DFT results

We ran DFT (PBEsol) on TiVO4 (I-4m2) (-2.4% biaxial strain in the (110) plane) and found that its net magnetic moment μ is 0.1 μB per atom.
When FeNiC2O6 (R-3) is calculated with DFT (PBE) (remark: not the ground state), the net magnetic moment μ is 0.2 μB per atom.
When Ni3Fe (Cu3Au type, Pm-3m) is measured, the saturation moment per atom is 1.2 μB (ordered, approximate). We ran DFT (PBEsol) on the Ni-Fe compound Ni3Fe (P-6m2) and found that its net magnetic moment μ is 1.1 μB per atom.
We ran DFT-LDA on the Ni-Ga-Al compound Ni9GaAl2 (P4/mmm) (+3% strain applied along the [100] axis) and found that its net magnetic moment μ is 0.1 μB per atom.
We ran revPBE on Ru5Co3Ni2 (Cmmm) and found that its net magnetic moment μ is 0.4 μB per atom.
When the Er-Ta compound ErTa (P-6m2) is calculated with PBEsol+U, the net magnetic moment μ is 1.5 μB per atom.
We ran DFT-LDA on CoAgAl2 (P4/mmm) (-3.6% biaxial strain in the (001) plane, other dimensions held) and found that its net magnetic moment μ is 0.0 μB per atom.
When the Pd-Ni compound PdNi (Pmmn) (ferromagnetic (010) planes stacked antiferromagnetically) is calculated with revPBE, the net magnetic moment μ is 0.0 μB per atom.
When copper cadmium tin oxide (Cu2CdSnO4) (P-3m1) is calculated with DFT (r2SCAN), the net magnetic moment μ is 0.1 μB per atom.
We ran BLYP on Fe4STe3 (Pmm2) (-1% equibiaxial strain in (100)) (remark: doubtful: it relaxed to a cell whose proportions differ from the given one's by over 8%) and found that its net magnetic moment μ is 1.3 μB per atom.
We ran DFT (PBEsol) on titanium niobium selenide (Ti3NbSe8) (Pm-3m) (pressurized to 4.5 GPa) (remark: doubtful) and found that its net magnetic moment μ is 0.2 μB per atom.
We ran PBE+D3(BJ) on TiPS3 (R-3) (+2% equibiaxial strain in (0001)) and found that its net magnetic moment μ is 0.1 μB per atom.